{"compound": "C15H18ClNO4S", "space_group": "P21", "method": "r2SCAN+rVV10", "b-axis hole effective mass [m_e]": 4.5, "effective hole mass parallel to a [m_e]": 12}
{"compound": "Pb2(CO3)Br2", "space_group": "P4/mbm, no. 127", "method": "DFT (r2SCAN)", "E_f [eV atom⁻¹]": -1.4}
{"compound": "Sr2RhPtZn", "space_group": "Imm2, no. 44", "method": "DFT (r2SCAN)", "worst-axis ρ_0λ [×10⁻¹⁶ Ω m²]": 28.3}
{"compound": "CaCu2Al3", "space_group": "P6/mmm, no. 191", "method": "DFT (r2SCAN)", "remark": "metallic, and in good metals electrons carry most of the heat", "Wiedemann–Franz electronic thermal conductivity at 300 K [W/mK]": 84, "ratio of bulk to shear moduli (K/G)": 1.30, "longitudinal wave velocity [km/s]": 6.67, "shear sound velocity [km/s]": 4.11, "average acoustic velocity [km/s]": 4.53, "Debye temp. [K]": 525, "κ_min [W/mK]": 1.3}